## tetragonal FeNi9Cu2 [P4/mmm]
r2SCAN meta-GGA results
atomic volume: 10.8 Å^3/atom

## Ge4SeTe3 [Pmc21], +3% biaxial strain in the (001) plane
rev-vdW-DF2 results
atomic volume: 28.2 Å^3/atom

## SrZrSe3 [Pnma]
GGA-PBEsol results
atomic volume: 24.9 Å^3/atom

## tetragonal SrAg2GeSi [I4mm]
PET-OMat-S (machine-learned potential) results
atomic volume: 21.3 Å^3/atom